Calculated properties

Compound  System  Theory  Remark  Transition-state energy relative to the separately adsorbed reactants [eV]
the reaction Al(CH3)2* + WF6* → Al(CH3)2F* + WF5* on W(110)  -  RPBE//rev-vdW-DF2  an adsorbed state has a lower form, perhaps behind a barrier; only an estimate, as no saddle converged  0.56
hydrogen-transfer step NH3* + Me-amd* → NH2* + HMe-amd* over Rh(111)  HMe-amd: N,N'-dimethylacetamidine, Me-amd: N,N'-dimethylacetamidinate  optB88-vdW//rev-vdW-DF2  the same calculation in rev-vdW-DF2 missed its lab check  0.74
the reaction Ti(CH3)F3* + H* → TiF3* + CH4* on Al-terminated Al3Ti(110)  -  rev-vdW-DF2  this method missed its lab check  0.92
the reaction MoCl4* + B* → MoCl3* + BCl* on Mo(321)  -  RPBE//rev-vdW-DF2  a lower path, on which other bonds change too, may exist; a reactant or product has no intact minimum  0.86